RhIr2Si2 (rhodium iridium silicide) (P-3m1, No. 164) by DFT-r2SCAN → NN Ir–Si separation 2.39 Å, NN Rh–Si separation 2.52 Å
YMn6AlGe5 (yttrium manganese aluminum germanide) (P-6m2, No. 187) by DFT-r2SCAN → first-neighbor distance r(Ge–Ge) 2.53 Å, NN Mn–Ge separation 2.55 Å, NN Mn–Al separation 2.58 Å, NN Y–Ge separation 2.88 Å